hexagonal Mg2Cu3Be(10-13) surface (P63/mmc, hexagonal) | DFT-PBEsol | surface energy γ 1.56 J/m^2
orthorhombic Rb2Ga7Te (Cmce, orthorhombic) | r²SCAN+rVV10 | magnetic moment 0.00 μB per atom